Calculated properties

Formula & Space group & Case & Theory & Remark & Result \\
\hline
amorphous In-Ga-Zn oxide (In:Ga:Zn = 3:2:1) & - & O atom (bonded to 3 In and 1 Zn; 2.90 Å from the defect) at an O vacancy holding one H (charge -1; as H on metal; the missing O was bonded to 2 In and 1 Ga; nearest metals Ga at 1.9 Å, In at 2.3 Å, In at 2.3 Å, In at 3.3 Å and In at 3.5 Å) & LAK on r²SCAN geometries & such values missed their lab check; a learned potential made the glass; it may ionize in a larger cell; metals trap two of the electrons, and in HSE06 such forms are almost never as stable as charge +1 & quadrupole coupling C_Q of ¹⁷O -3.25 MHz \\
hydroxylated hexagonal La2O3(0001), with 10.0 OH per nm² & - & band of the bend of OH bonded to three La (mixed with the bend of OH bonded to Hf and La; the 2nd highest in wavenumber of 4 such; one mode per cell) at the reacting site after the step O-H* + O-HfCl3* → (O)2HfCl2* + HCl (earlier: HfCl4 binds at O-H and loses Cl as HCl), 1.2 nm² cell & rev-vdW-DF2 & not checked against measurements; one of several forms of this termination; the product may have lower forms & infrared intensity (per cell, field normal to the surface) 6.9 km/mol \\
one strontium atom on an unsupported 1H-NbS₂ monolayer with a pair of sulfur vacancies stacked directly above one another in the two faces & - & adsorbed state, relaxed & rev-vdW-DF2 & - & Bader charge of Sr 1.47 e; Hirshfeld moment of Sr 0.00 μB; net spin moment 0.0 μB; shortest Sr-S distance 2.93 Å; shortest Sr-Nb distance 3.38 Å \\
SiO₂(101) (α-cristobalite, 4.9 single silanols/nm²) & - & band of the torsion of OH bonded to Si (mixed with the bend of OH bonded to In; one mode per cell) at the reacting site before the step In-O-H* + HfCl4 → In-O-HfCl3* + HCl (earlier: InMe3 binds at O-H and loses Me as CH4, then H2O replaces the grafted group's Me with OH, releasing CH4 (twice)), in-plane cell area of 1.6 nm² & PBEsol & not checked against measurements; less sure, as it couples to atoms that were held & infrared intensity (per cell, field normal to the surface) 3.8 km/mol \\
clean GaN(10-10) surface & - & etch step PF3(g) → F (on 1 Ga) + PF2 (on 1 Ga and 1 N), with the surface's Ga-N formed, and Ga-N parted (PF3 breaking its P-F bond), simulation cell of 0.99 nm² & rev-vdW-DF2//r²SCAN+rVV10 & not checked against measurements; the adsorbed state is a chemically bound adduct; the path starts from an adduct & adsorption energy before reaction (negative if bound) -0.49 eV \\
trimethylgallium (TMG) on pristine RuO₂(110) & - & adsorbed as the whole molecule, 0.85 per square nanometre & r²SCAN+rVV10 & the slab's magnetism is unchecked; the slab's magnetism is probably much exaggerated; at best metastable, as a reacted form is lower in r2SCAN+rVV10 & shortest bond from adsorbate C to surface Ru 2.36 Å; shortest bond from adsorbate Ga to surface O 2.01 Å; largest change in Ga-C bond length on adsorption 0.137 Å; largest change in C-H bond length on adsorption 0.010 Å \\
aluminum antimonide (AlSb) & F-43m, No. 216 & Sb PKA, primary knock-on atom with 4 bonds to aluminum, 0 K simulation cell of 144 atoms, launched roughly 3° off [-1-1-1] and 3° from head-on toward a bonded neighbor, launch line passing 0.1 Å from the aluminum atom 2.7 Å ahead & r²SCAN molecular dynamics & not checked against measurements; the damage lies in a narrow window, as a stronger kick left none & threshold displacement energy (for any lasting damage) 10.4 eV; threshold displacement energy (for a Frenkel pair, not necessarily of the struck atom) 10.4 eV \\
h-boron nitride & P6₃/mmc, No. 194 & magnesium-boron pair (Mg_B–B_N), at the measured lattice, charge +2, spin 1/2, about Cs symmetry, nucleus: Mg with 3 N at 2.15 to 2.18 Å and 1 B at 2.28 Å, part of the defect, 2.28 Å from the atom with the most spin & r²SCAN on HSE06 geometries & the isotropic part lacks core polarization & isotropic ²⁵Mg hyperfine coupling a -23.0 MHz; axial ²⁵Mg hyperfine coupling b (A∥ = a + 2b) -0.65 MHz \\
Si-Si bond-breaking attack of NH₂O⁻(aq) on the SiHF₂-SiH₃ cluster model of silicon & - & extra explicit waters: 3, etchant: 1 M, mechanism: associative, path: alternative to the lowest found & r²SCAN-D4/SMD//B3LYP-D4 & this method missed its lab check; rough, as a constrained structure stands in for a saddle & Gibbs energy barrier at 25 °C (largest rise from the reactants or any minimum reached first) 40.6 kJ/mol \\
Si(110):H (1 H per top Si) & - & etch step (*Si)(*SiH)SiF2 + HF(g) + NH3(g) → (*SiH)SiF3 + *SiH + NH3(g) (HF breaking the Si-Si back bond, with NH3 as the proton's relay; once the site has reacted with 1 HF), simulation cell of 1.25 nm² & HSE06-D3(BJ)//r²SCAN+rVV10 & r2SCAN+rVV10 missed its lab check on barriers & activation barrier (from an intermediate) 0.20 eV \\
bare Ta(110) & - & ordered monolayer of the phosphonic acid C18H39O3P (R-PO(OH)2 → RPO3H* + ½ H2, R = octadecyl) & optB88-vdW on rev-vdW-DF2 geometries & not checked against measurements; a small difference, which magnifies errors & reaction energy per added molecule (on going from 4.35 to 5.21 per nm², negative if favourable) -5.0 eV \\
Ru(EtCp)2 adsorbed on Ru(0001) precovered with 7.5 CO per nm² & - & 1.59 nm² cell & RPBE//rev-vdW-DF2 & the same calculation in rev-vdW-DF2 missed its lab check on clean surfaces & adsorption energy (negative if bound) 1.56 eV; change in adsorption energy from the clean surface (positive if weaker) 0.98 eV \\
SiC (4H polytype, (0001) surface, each top Si singly H-terminated) & - & etch step (*C)3Si• + CF4(g) → (*C)3SiF + CF3(g) (the dangling bond taking F from CF4), simulation cell of 0.98 nm² & HSE06-D3(BJ)//r²SCAN+rVV10 & on the hexagonally stacked one of this polytype's two terraces & lowest unoccupied level of the slab (after the step, with any gaseous product gone, relative to vacuum) -3.29 eV \\
pristine (001) facet of monoclinic-phase ZrO₂ & - & ordered monolayer of the sulfonic acid C18H38O3S (R-SO3H → RSO3* + H*, R = octadecyl, H* on a surface anion) & optB88-vdW on rev-vdW-DF2 geometries & this kind of calculation missed its lab check; at one density or more, includes a rearrangement of the surface & packing density with the lowest energy per molecule (out of 2.48 and 3.73) 3.73 molecules/nm² \\
IGZO (InGaZnO₄) & P2/m, No. 10 & vacancy-aluminum pair (V_Ga–Al_Zn), ordered cations, spin moment of 1 μB in the -1 charge state and 0 μB in the -2 charge state & DD-r²SCAN & one charge is never the lowest (negative U); the same atoms are lower as another defect; such values missed their lab check & emission width at 0 K (hole capture at charge -2) 0.46 eV \\
cubic Y2O3 & Ia-3 & Si on Y's site next to a vacancy of O, charge +2, spin 1/2, on the Y site with 6 O at a mean 2.28 Å, about C1 symmetry, nucleus: Y with 5 O at 2.19 to 2.41 Å, 4.08 Å from the atom with the most spin & HSE06 & - & net spin on the atom (in its Voronoi cell) 0.227 electrons; net s spin on the atom (in its PAW sphere) 0.016 electrons; net p spin on the atom (in its PAW sphere) 0.039 electrons; net d spin on the atom (in its PAW sphere) 0.068 electrons; net f spin on the atom (in its PAW sphere) 0.002 electrons \\
α-Al2O3 & R-3c & Ca on Al's site next to N on O's site, charge -1, spin 1/2, about C1 symmetry, nucleus: Al with 5 O at 1.88 to 1.97 Å and 1 N at 1.96 Å, 1.96 Å from the atom with the most spin & HSE06 & the isotropic part lacks core polarization & isotropic ²⁷Al hyperfine coupling a -21.1 MHz; axial ²⁷Al hyperfine coupling b (A∥ = a + 2b) 1.10 MHz \\
tetragonal PbTiO3 & P4mm & N on O's site, on the 2c site with 2 Ti neighbours at a mean 1.97 Å & r2SCAN & - & distance from the N atom to its nearest neighbour, O (charge +5) 1.27 Å; displacement of the N atom from the lattice site (charge +5) 1.99 Å \\
amorphous In-Ga-Zn-O (In:Ga:Zn = 1:4:1) & - & Ga atom (bonded to 4 O and 1 H; to 4 O without the defect; 1.86 Å from the defect) at interstitial H (charge -1; as H on metal; nearest metals In at 1.9 Å, Ga at 1.9 Å, Zn at 2.6 Å, Ga at 2.8 Å and Zn at 3.1 Å) & r2SCAN & such values missed their lab check; a learned potential made the glass; usually not the lowest form at this charge; includes a lasting rearrangement of the glass; the sign means little, as η is near 1 & quadrupole coupling C_Q of ⁷¹Ga -12.6 MHz; field-gradient asymmetry η 0.90 \\
ordered Mg₀.₅Zn₀.₅O & Pmc2₁, No. 26 & manganese dopant on a magnesium site (Mn_Mg), alloy with ordered site occupancies & r2SCAN & - & Bader charge of the Mn atom (defect charge +3) 1.99 e; Bader charge of the Mn atom (defect charge +2) 1.89 e; Bader charge of the Mn atom (defect charge +1) 1.72 e; Bader charge of the Mn atom (defect charge 0) 1.42 e \\
the gas-phase oxidative addition RhH(PF3)3 + CH4 → RhH2(CH3)(PF3)3 & - & - & ωB97M-V//ωB97X-D3(BJ) & - & Eckart tunneling factor at the highest transition state (100 °C) 1.7; Eckart tunneling factor at the highest transition state (200 °C) 1.4; Eckart tunneling factor at the highest transition state (300 °C) 1.2; Eckart tunneling factor at the highest transition state (400 °C) 1.2 \\
indium zinc oxide (amorphous, 1 In per 3 Zn) & - & O atom (neighbours Zn at 1.91 Å (which has 4 O), Zn at 1.91 Å (4 O), In at 2.05 Å (6 O)), pristine structure from quench run 6, 1 eV line broadening, absolute energy scale set by the measured peak of ZnO & r²SCAN with a full core hole & such values missed their lab check; a learned potential made the glass & onset of the O K-edge absorption (where the cross-section reaches 0.25 Mb) 531.37 eV; centroid of the O K-edge absorption (over 528 to 548 eV) 538.47 eV; peak energy of the O K-edge absorption (1st of 2 peaks) 532.9 eV; peak energy of the O K-edge absorption (2nd of 2 peaks) 536.6 eV \\
amine-functionalized monoclinic HfO₂(001) bearing 3.8 bridging NH₂ and 3.8 bridging OH groups per square nanometer & - & surface Hf atom (bonded to 6 O, and to F of the adsorbate; 1.6 Å below the adsorbate-free surface's top heavy atom) beside reacted HF (split into F (on Hf) and H (on N)), surface coverage 0.95 nm⁻² & r²SCAN ΔSCF on r²SCAN+rVV10 geometries & its lab check passed, but had no case like this; the surface is metastable, as it has a lower form; other products may be lower; less sure for a transition metal in a compound & core-level Hf 4f7/2 binding-energy shift (relative to the substrate's own line) 0.24 eV; initial-state part of the Hf 4f7/2 shift (relative to the substrate's own line) 0.04 eV; final-state (screening) part of the Hf 4f7/2 shift (relative to the substrate's own line) 0.20 eV \\
gaseous Ge(vinyl)2 & - & name: divinylgermanium & G0W0@ωB97X-D3(BJ)//ωB97X-D3(BJ) & - & binding energy of occupied level 1 (counted from the highest, with levels of like energy grouped) 8.5 eV; binding energy of occupied level 2 (counted from the highest, with levels of like energy grouped) 10.2 eV; binding energy of occupied level 3 (counted from the highest, with levels of like energy grouped) 10.4 eV; binding energy of occupied level 4 (counted from the highest, with levels of like energy grouped) 10.7 eV; binding energy of occupied level 5 (counted from the highest, with levels of like energy grouped) 13.6 eV; binding energy of occupied level 6 (counted from the highest, with levels of like energy grouped) 13.7 eV \\
hydroxylated anatase TiO₂(001) (4.7 terminal OH nm⁻²) & - & reaction OH* + MeOH → OMe* + H2O (surface group's replacement), A = 1.28 nm² per surface cell & transition-state theory on ωB97M-V//r²SCAN+rVV10 & not checked against measurements; the products lie above the transition state & log10 of the rate constant of crossing the barrier in s⁻¹ (from the adsorbed state, 400 °C) 10.1 \\
indium zinc oxide (amorphous, 1 In per 1 Zn) & - & mean spectrum of 8 random O atoms, pristine structure from quench run 7, 1 eV line broadening, absolute energy scale set by the measured peak of ZnO & LAK with a full core hole on r²SCAN geometries & such values missed their lab check; a learned potential made the glass & onset of the O K-edge absorption (where the cross-section reaches 0.25 Mb) 531.37 eV; centroid of the O K-edge absorption (over 528 to 548 eV) 538.36 eV; peak energy of the O K-edge absorption (1st of 2 peaks) 533.8 eV; peak energy of the O K-edge absorption (2nd of 2 peaks) 537.3 eV \\
amorphous In-Ga-Zn-O (In:Ga:Zn = 2:3:1) & - & In atom (bonded to 5 O; 3.86 Å from the defect) at an O vacancy holding one H (charge +1; as H on metal; the missing O was bonded to 2 In, 1 Ga and 1 Zn; nearest metals Ga at 2.1 Å, In at 2.2 Å, Zn at 2.3 Å, In at 2.9 Å and Ga at 3.5 Å) & r2SCAN & such values missed their lab check, which had only other elements; a learned potential made the glass & quadrupole coupling C_Q of ¹¹⁵In 169 MHz; field-gradient asymmetry η 0.43 \\
clean Mo(110) surface & - & band of the symmetric Mo-C stretch of CH3 bonded to three Mo (one mode per cell) at the reacting site after the step NMe2* → NMe* + CH3* (earlier: NMe2 is adsorbed alone), in-plane cell area of 1.1 nm² & PBEsol & such values missed their lab check in r2SCAN+rVV10; the product may have lower forms & harmonic wavenumber 404 cm-1 \\
single Mo adatom on Al(111) with Ta in a quarter of its top layer & - & - & transition-state theory on r²SCAN+rVV10 & not checked against measurements; the added element's arrangement is assumed; the prefactor is assumed, and may be tenfold off & rate per path of exchange with a surface atom (25 °C) 4.5e-06 s⁻¹; rate per path of exchange with a surface atom (100 °C) 0.022 s⁻¹; rate per path of exchange with a surface atom (250 °C) 350 s⁻¹; rate per path of exchange with a surface atom (400 °C) 74000 s⁻¹ \\
short-circuited metal-insulator-metal stack (metal: W(110), insulator: wurtzite Al₀.₆₇Sc₀.₃₃N(0001)) & - & 8 cation planes thick, ordered alloy with zigzag chains of the rarer cation, bcc W strained to fit the film, abrupt single-domain model, with 1/3 N removed for each outermost cation at its top interface, at the top electrode & TASK on r²SCAN+rVV10 geometries & the same calculation in r2SCAN+rVV10 missed its lab check; includes any change in the interface's bonding & change in the electron barrier on polarization switching (pointing away from the electrode minus toward it) -0.20 eV \\
amorphous In-Ga-Zn-O (In:Ga:Zn = 2:1:3) & - & Ga atom (bonded to 4 O; to 5 O without the defect; 3.36 Å from the defect) at an O vacancy (charge 0; the missing O was bonded to 3 In and 1 Zn; nearest metals In at 2.2 Å, In at 2.3 Å, Zn at 2.4 Å, Zn at 3.2 Å and Zn at 3.2 Å) & LAK on r²SCAN geometries & such values missed their lab check; a learned potential made the glass; it may ionize in a larger cell; includes a lasting rearrangement of the glass & quadrupole coupling C_Q of ⁷¹Ga 18.9 MHz \\
O vacancy with added 2 F near the interface of HfO2/SiO2 on Si(001) (model 2) & - & 0.0 Å below the upper SiO₂/Si(001) interface (interface 1), in the Si & HSE06 & one site in one model; a metastable level; this method missed its lab check & transition level above valence band of Si (+2/+1) 0.45 eV \\